Computed values

Crystal  Theory  Shortest Ru-Ru bond length at the adsorbate/surface interface [Å]  Shortest C–Ru bond length between adsorbate and surface [Å]  Maximum Ru-C bond length within the adsorbate [Å]  Longest carbon-carbon bond length in the adsorbate [Å]
adsorbed Ru(cyclo-C(CH$_2$)CHCHCHCH) on the (0001) facet of ruthenium  rev-vdW-DF2  2.40  2.24  2.28  1.48